{"compound": "BiO₄Ta", "space_group": "I4₁/a, #88", "method": "DFT (r2SCAN)", "conduction-band density-of-states effective mass [m0]": 7.3, "300 K effective density of conduction-band states NC [per cm³]": 5e+20, "energy of the next conduction band above the lowest one [eV]": 0.00, "effective mass (holes) [m0]": 1.6, "density of states effective mass of holes [m0]": 4.7, "valence-band effective DOS at 300 K [per cm³]": 2.5e+20}
{"compound": "Ca₂LuO₆W", "space_group": "C2/m, #12", "method": "r2SCAN+U", "conduction-band density-of-states effective mass [m0]": 2.4, "300 K effective density of conduction-band states NC [per cm³]": 9.6e+19, "energy distance to the next-lowest conduction band with the same spin orientation [eV]": 0.11, "effective mass (holes) [m0]": 5.3, "density of states effective mass of holes [m0]": 8.2, "valence-band effective DOS at 300 K [per cm³]": 5.9e+20}
{"compound": "CrK₂NaO₄", "space_group": "I-4, #82", "method": "r2SCAN+U", "conduction-band density-of-states effective mass [m0]": 7.1, "300 K effective density of conduction-band states NC [per cm³]": 4.7e+20, "energy distance to the next-lowest conduction band with the same spin orientation [eV]": 0.87, "effective mass (holes) [m0]": 16, "density of states effective mass of holes [m0]": 12, "valence-band effective DOS at 300 K [per cm³]": 1e+21}
{"compound": "Ba₄C₂CuNaO₁₀", "space_group": "I-42m, #121", "method": "DFT (r2SCAN)", "conduction-band density-of-states effective mass [m0]": 2.9, "300 K effective density of conduction-band states NC [per cm³]": 1.3e+20, "energy of the next conduction band above the lowest one [eV]": 3.21, "effective mass (holes) [m0]": 2.3, "density of states effective mass of holes [m0]": 4.1, "valence-band effective DOS at 300 K [per cm³]": 2.1e+20}
{"compound": "cotunnite-type PbBr2", "space_group": "Pnma", "method": "r2SCAN+rVV10", "conduction-band density-of-states effective mass [m0]": 2.0, "300 K effective density of conduction-band states NC [per cm³]": 7.3e+19, "energy of the next conduction band above the lowest one [eV]": 0.00, "effective mass (holes) [m0]": 1.9, "density of states effective mass of holes [m0]": 7.7, "valence-band effective DOS at 300 K [per cm³]": 5.3e+20}
{"compound": "C₁₀H₁₇ON", "space_group": "P1, #1", "method": "r2SCAN+rVV10", "conduction-band density-of-states effective mass [m0]": 4.0, "300 K effective density of conduction-band states NC [per cm³]": 2e+20, "energy of the next conduction band above the lowest one [eV]": 0.11, "effective mass (holes) [m0]": 13, "density of states effective mass of holes [m0]": 14, "valence-band effective DOS at 300 K [per cm³]": 1.4e+21}
{"compound": "Ba₂O₆RhSr", "space_group": "Fm-3m, #225", "method": "DFT (r2SCAN)", "conduction-band density-of-states effective mass [m0]": 1.3, "300 K effective density of conduction-band states NC [per cm³]": 3.7e+19, "energy distance to the next-lowest conduction band with the same spin orientation [eV]": 0.41, "effective mass (holes) [m0]": 2.7, "density of states effective mass of holes [m0]": 4.2, "valence-band effective DOS at 300 K [per cm³]": 2.2e+20}
{"compound": "Ba₃O₉SrTa₂", "space_group": "P6₃/mmc, #194", "method": "DFT (r2SCAN)", "conduction-band density-of-states effective mass [m0]": 2.7, "300 K effective density of conduction-band states NC [per cm³]": 1.1e+20, "energy of the next conduction band above the lowest one [eV]": 0.00, "effective mass (holes) [m0]": 3.3, "density of states effective mass of holes [m0]": 3.7, "valence-band effective DOS at 300 K [per cm³]": 1.8e+20}
{"compound": "K₂NpS₆Sc₂", "space_group": "C2/m, #12", "method": "r2SCAN+rVV10", "conduction-band density-of-states effective mass [m0]": 5.6, "300 K effective density of conduction-band states NC [per cm³]": 3.4e+20, "energy distance to the next-lowest conduction band with the same spin orientation [eV]": 0.01, "effective mass (holes) [m0]": 7.3, "density of states effective mass of holes [m0]": 7.5, "valence-band effective DOS at 300 K [per cm³]": 5.2e+20}
{"compound": "IrAsTe", "space_group": "P21/c", "method": "DFT (r2SCAN)", "conduction-band density-of-states effective mass [m0]": 0.99, "300 K effective density of conduction-band states NC [per cm³]": 2.5e+19, "energy of the next conduction band above the lowest one [eV]": 0.00, "effective mass (holes) [m0]": 0.33, "density of states effective mass of holes [m0]": 0.56, "valence-band effective DOS at 300 K [per cm³]": 1e+19}
{"compound": "O₁₂P₄Th", "space_group": "P-1, #2", "method": "DFT (r2SCAN)", "conduction-band density-of-states effective mass [m0]": 21, "300 K effective density of conduction-band states NC [per cm³]": 2.4e+21, "energy of the next conduction band above the lowest one [eV]": 0.00, "effective mass (holes) [m0]": 13, "density of states effective mass of holes [m0]": 11, "valence-band effective DOS at 300 K [per cm³]": 8.6e+20}
{"compound": "ordered Mg₀.₅Cd₀.₅S", "space_group": "R-3m, #166", "method": "DFT (r2SCAN)", "conduction-band density-of-states effective mass [m0]": 0.67, "300 K effective density of conduction-band states NC [per cm³]": 1.4e+19, "energy of the next conduction band above the lowest one [eV]": 2.53, "effective mass (holes) [m0]": 1.2, "density of states effective mass of holes [m0]": 4.3, "valence-band effective DOS at 300 K [per cm³]": 2.3e+20}
{"compound": "CoO₆RaTe", "space_group": "C2, #5", "method": "r2SCAN+U", "conduction-band density-of-states effective mass [m0]": 9.9, "300 K effective density of conduction-band states NC [per cm³]": 7.8e+20, "energy distance to the next-lowest conduction band with the same spin orientation [eV]": 0.05, "effective mass (holes) [m0]": 8.8, "density of states effective mass of holes [m0]": 7.9, "valence-band effective DOS at 300 K [per cm³]": 5.6e+20}
{"compound": "HfN₂Sr", "space_group": "I-42d, #122", "method": "DFT (r2SCAN)", "conduction-band density-of-states effective mass [m0]": 0.43, "300 K effective density of conduction-band states NC [per cm³]": 7e+18, "energy of the next conduction band above the lowest one [eV]": 0.82, "effective mass (holes) [m0]": 1.5, "density of states effective mass of holes [m0]": 4.8, "valence-band effective DOS at 300 K [per cm³]": 2.6e+20}
{"compound": "Cr₃GaMn₂S₈", "space_group": "R-3m, #166", "method": "DFT (r2SCAN)", "conduction-band density-of-states effective mass [m0]": 0.55, "300 K effective density of conduction-band states NC [per cm³]": 1e+19, "energy distance to the next-lowest conduction band with the same spin orientation [eV]": 0.56, "effective mass (holes) [m0]": 2.4, "density of states effective mass of holes [m0]": 4.0, "valence-band effective DOS at 300 K [per cm³]": 2e+20}
{"compound": "Rb3Na2I3Cl2", "space_group": "I4/mmm", "method": "r2SCAN+rVV10", "conduction-band density-of-states effective mass [m0]": 0.37, "300 K effective density of conduction-band states NC [per cm³]": 5.6e+18, "energy of the next conduction band above the lowest one [eV]": 0.69, "effective mass (holes) [m0]": 2.8, "density of states effective mass of holes [m0]": 5.6, "valence-band effective DOS at 300 K [per cm³]": 3.3e+20}
{"compound": "InO₆SbTi", "space_group": "P-31c, #163", "method": "DFT (r2SCAN)", "conduction-band density-of-states effective mass [m0]": 0.83, "300 K effective density of conduction-band states NC [per cm³]": 1.9e+19, "energy of the next conduction band above the lowest one [eV]": 0.00, "effective mass (holes) [m0]": 5.1, "density of states effective mass of holes [m0]": 20, "valence-band effective DOS at 300 K [per cm³]": 2.3e+21}
{"compound": "CsLuMo₂O₈", "space_group": "P-3m1, #164", "method": "DFT (r2SCAN)", "conduction-band density-of-states effective mass [m0]": 2.6, "300 K effective density of conduction-band states NC [per cm³]": 1.1e+20, "energy of the next conduction band above the lowest one [eV]": 0.00, "effective mass (holes) [m0]": 9.9, "density of states effective mass of holes [m0]": 16, "valence-band effective DOS at 300 K [per cm³]": 1.6e+21}
{"compound": "H₆LiMn₃O₂₄Se₈", "space_group": "R-3, #148", "method": "r2SCAN+U", "conduction-band density-of-states effective mass [m0]": 1.8, "300 K effective density of conduction-band states NC [per cm³]": 5.8e+19, "energy distance to the next-lowest conduction band with the same spin orientation [eV]": 0.47, "ΔE from CBM to opposite-spin CBM [eV]": 1.74, "effective mass (holes) [m0]": 11, "density of states effective mass of holes [m0]": 10}
{"compound": "AsCeClO₄", "space_group": "C2/m, #12", "method": "DFT (r2SCAN)", "conduction-band density-of-states effective mass [m0]": 38, "300 K effective density of conduction-band states NC [per cm³]": 5.9e+21, "energy of the next conduction band above the lowest one [eV]": 0.00, "effective mass (holes) [m0]": 2.0, "density of states effective mass of holes [m0]": 9.2, "valence-band effective DOS at 300 K [per cm³]": 7e+20}
{"compound": "Mg₄N₁₂P₆Te", "space_group": "I-43m, #217", "method": "DFT (r2SCAN)", "conduction-band density-of-states effective mass [m0]": 0.45, "300 K effective density of conduction-band states NC [per cm³]": 7.6e+18, "energy of the next conduction band above the lowest one [eV]": 0.33, "effective mass (holes) [m0]": 2.3, "density of states effective mass of holes [m0]": 4.6, "valence-band effective DOS at 300 K [per cm³]": 2.5e+20}
{"compound": "CsCrBr3", "space_group": "C2/c", "method": "r2SCAN+U+rVV10", "conduction-band density-of-states effective mass [m0]": 8.3, "300 K effective density of conduction-band states NC [per cm³]": 6e+20, "energy distance to the next-lowest conduction band with the same spin orientation [eV]": 2.08, "effective mass (holes) [m0]": 6.2, "density of states effective mass of holes [m0]": 8.5, "valence-band effective DOS at 300 K [per cm³]": 6.2e+20}
{"compound": "H₂I₄Pd", "space_group": "P-1, #2", "method": "r2SCAN+rVV10", "conduction-band density-of-states effective mass [m0]": 2.9, "300 K effective density of conduction-band states NC [per cm³]": 1.2e+20, "energy of the next conduction band above the lowest one [eV]": 2.63, "effective mass (holes) [m0]": 1.4, "density of states effective mass of holes [m0]": 2.6, "valence-band effective DOS at 300 K [per cm³]": 1.1e+20}
{"compound": "PuC₁₀O₂N₂H₁₀Cl₄", "space_group": "P-1, #2", "method": "r2SCAN+rVV10", "conduction-band density-of-states effective mass [m0]": 17, "300 K effective density of conduction-band states NC [per cm³]": 1.8e+21, "energy distance to the next-lowest conduction band with the same spin orientation [eV]": 0.07, "ΔE from CBM to opposite-spin CBM [eV]": 0.28, "effective mass (holes) [m0]": 13, "density of states effective mass of holes [m0]": 6.4}